First-principles data

Formula	Space group	Functional	Remark	Result
AuIn2	Fm-3m	r2SCAN + Boltzmann transport	this method missed its lab check	phonon-limited electrical resistivity at 295 K 7.71 μΩ cm; phonon-limited electrical resistivity at 373 K 9.79 μΩ cm; phonon-limited electrical resistivity at 673 K 17.7 μΩ cm
hexagonal Re₃N	P6̄m2	r2SCAN + Boltzmann transport	this method missed its lab check	a-axis phonon-limited resistivity at 295 K 16.7 μΩ cm; phonon-limited electrical resistivity along c at 295 K 10.8 μΩ cm; average electrical resistivity over crystal directions at 295 K, phonon scattering only 14.1 μΩ cm